Simulation summary

| Formula | Symmetry | Case | Theory | Remark | Result |
|---|---|---|---|---|---|
| AuCu₃ | #47 | neutral missing Cu atom (VCu) (next to 2 Au and 10 Cu), 32-site supercell, μ_Au at the Au-rich limit | HSE06 hybrid DFT | doubtful: it includes the strain energy of another functional's geometry | E_form 0.92 eV |
| Ba₅Sn₂Bi | #140 | neutral missing Sn atom (VSn), cell size N_atoms = 32 | HSEsol | - | average DOS within approximately ±0.4 eV of the Fermi level 0.490 states/eV per atom |